crystal, case, theory, remark, charge state with the lowest formation energy at every E_F in the gap [e]
Ge-I, (In(Ge)–B(Ge)) defect complex, HSE06 hybrid DFT, shallow levels aren't counted, -2